Computed values

Calculations on hafnium niobium titanium oxide (HfNbTi₂O₈) (Cm, No. 8) ((100) biaxial strain, ε = -0.8%) with PBEsol yield an energy relative to the unstrained cell of 1.472 meV/atom and a mean in-plane stress, positive in tension of -2.107 GPa.